Compound & Symmetry & Case & Method & Largest eigenvalue of the on-site force-constant matrix (all other atoms held fixed) [eV/Å²] & Middle eigenvalue of the on-site force-constant matrix with all other atoms held fixed [eV/Å²] & on-site IFC (softest axis, other atoms fixed) [eV/Å²] \\
\hline
N₂OSi₂ & Cmc2₁ & B_{Si}, charge -1, C1 symmetry, atom: the defect's B, with 1 O and 3 N as neighbours & DFT-r2SCAN & 23.5 & 21.2 & 20.4 \\
α-Al2O3 & R-3c & C on O's site next to C on O's site, charge -2, C1 symmetry, atom: the defect's C with the longer distance to its nearest Al, with 4 Al and 1 C as neighbours & DFT-r2SCAN & 37.2 & 25.2 & 10.8 \\
HfO₂ & Pca2₁ & (N_{O}–Sr_{Hf}) defect complex, charge 0, at a 3-fold site of O, C1 symmetry, atom: the defect's N, with 1 O, 3 Hf and 1 Sr as neighbours & DFT-r2SCAN & 30.6 & 19.6 & 6.29 \\
4H-SiC & P63mc & B on Si's site next to F on C's site, 4H polytype, charge 0, Cs symmetry, atom: the defect's F, with 1 Si as neighbours & DFT-r2SCAN & 24.3 & 5.65 & 3.73 \\